First-principles data

zircon-type hafnium silicate, B_Si, charge -1, atom: Si with 4 O at 1.62 to 1.63 Å, 3.6 Å from the defect by PBEsol ΔSCF on r2SCAN geometries (remark: such values missed their lab check; the frozen core may make Si's shifts 10 to 20% too large) → binding-energy shift of the Si 2p photoemission peak from its position in the defect-free material -0.26 eV